{"formula": "IrCu2", "sg": "P-3m1, trigonal", "case": "Co substitutional on Cu, 1 in 18", "xc": "PBEsol+DMFT", "maximum long-time d-shell magnetic moment in the paramagnetic phase [μ_B]": 1.204, "max. instantaneous d moment [μ_B]": 1.694}